According to MACE-MPA-0 (machine-learned potential), Al substituting for Nb in HfNbTe4 [P-3m1] (1 in 4) (remark: doubtful: it includes the strain energy of another functional's geometry) has a ΔE_sub of 0.89 eV.
According to mBEEF, a (100) slab of GeSbTa [P4/nmm, No. 129] (11.1-Å-thick slab) (remark: doubtful: it includes the strain energy of another functional's geometry) has an E_surf of 1.54 J/m2.
According to DFT-PBEsol, a neutral Ru antisite on the Pt site (Ru_Pt) in PtRu₂W [P4/mmm, No. 123] (32-atom simulation cell, with respect to the elemental phases) has an E_form of 0.54 eV.
When undoped CrCuO2 (R-3m) is measured, the band gap is 3.2 eV. At the MS1 level, Cu-site Pb (Pb_Cu) in CrCuO₂ [Cmcm, No. 63] (1/8 substitution) shows a calculated largest eigenvalue gap in the neighborhood of the Fermi level of 0.549 eV and a calculated gap between the highest occupied and lowest unoccupied levels of 0.000 eV.
At the DFT (LDA) level, HfS₄Sb [C2/m, No. 12] shows a DOS within ~0.2 eV of EF of 0.300 states/eV per atom.
According to PET-MAD-S 1.6 (machine-learned potential), Sc-site Zr (Zr_Sc) in B₆Sc₂Ti [P3̄1m, No. 162] (1/12 substitution) has a ΔE_sub of -0.37 eV.
According to DFT-HSE06, a (010) slab of CuS₂Se₃Y₆ [C2/m, No. 12] (5.9-Å-thick slab) has a DOS within ~0.2 eV of EF of 0.499 states/eV per atom.
At the PBEsol+D3(BJ) level, a neutral Se antisite on the Sb site (Se_Sb) (next to 1 Se and 5 Te) in a sheet of BiSbSeTe₂ (20-atom simulation cell, with respect to the elemental phases) (remark: doubtful: it includes the strain energy of another functional's geometry) shows an E_form of 1.39 eV.
At the PET-MAD-S 1.6 (machine-learned potential) level, a neutral Si vacancy (V_Si) (site 2 of 4) in CGe₅Si₄ [Imm2, No. 44] (50-atom simulation cell, with respect to the elemental phases) shows an E_form of 3.10 eV.
At the SevenNet-0+D3(BJ) (machine-learned potential) level, Zn-site Cu (Cu_Zn) (site 2 of 2) in BeTe₂Zn [Cm, No. 8] (1/8 substitution) shows a ΔE_sub of 0.78 eV.
At the DFT-HSE06 level, Co₂NiPd [P6̄m2, No. 187] (remark: doubtful: it includes the strain energy of another functional's geometry) shows a formation energy of -0.06 eV per atom.
According to DFT-HSE06, a neutral Al vacancy (V_Al) in AlPt₅ [P4/mmm, No. 123] (calculated in a cell of 54 atoms) has a DOS within ~0.4 eV of EF of 0.762 states/eV per atom.
According to r2SCAN+rVV10, Ni-site Cu (Cu_Ni) in GeNi₂Sr [P6₃/mmc, No. 194] (1/16 substitution) has a ΔE_sub of 0.21 eV.
According to v2-sregTM, BaCaTiSe4 [P21/m] has a calculated bandgap of 1.78 eV.
At the r2SCAN+rVV10 level, Ru-site Co (Co_Ru) (16-fold site) in Cr₉Ru₄ [R3̄m, No. 166] (1/16 substitution) shows a DOS within ~0.4 eV of EF of 0.987 states/eV per atom.
At the DFT-r2SCAN level, a neutral B antisite on the Co site (B_Co) in B₄Co₄MgSc [P4/mmm, No. 123] (calculated in a cell of 40 atoms) shows a DOS within ~0.4 eV of EF of 0.432 states/eV per atom.
According to DFT-PBEsol, a (101̄0) slab of FSeY [P6₃/mmc, No. 194] (7.0-Å-thick slab) has an ionization potential of 6.61 eV.
At the r2SCAN+SOC level, a (010) slab of C₆NbSc₃Ta₂ [C2/m, No. 12] (4.8-Å-thick slab) shows a DOS within ~0.2 eV of EF of 0.433 states/eV per atom.
In experiments on Nb2O5 (phase not stated), the ionisation energy is 7.79 eV. According to DFT-r2SCAN, the (010) surface of R-Nb2O5 [C2/m] (7.6 Å film) has an ionization potential of 6.83 eV.
According to SG4, the (110) surface of Zn2OSe [I-42d] (3.6 Å film) (remark: doubtful: it includes the strain energy of another functional's geometry) has an E_surf of 0.31 J/m2.
According to PET-OMat-S (machine-learned potential), Zn5S2Te3 [I-4m2] has a C44 of 33.49 GPa, a VRH Poisson's ratio of 0.285, a longitudinal wave speed cL in a polycrystal of 4.112 km s⁻¹, a speed of sound (shear waves, polycrystal) of 2.255 km s⁻¹ and a Debye temperature ΘD from the average sound velocity of 254.2 K.
At the SCAN+rVV10 level, the (110) surface of Hf2MoPtSi2 [Pmc21] (10.1 Å film) shows a workfunction of 4.78 eV.
According to DFT-HSE06, a neutral Hf antisite on the Sc site (Hf_Sc) in CuHfSc [I4mm, No. 107] (calculated in a cell of 27 atoms) has a DOS within ~0.4 eV of EF of 0.860 states/eV per atom.
At the DFT-r2SCAN level, K2AlF6 [P-3m1] shows an average volume per atom of 13.7 A^3/atom.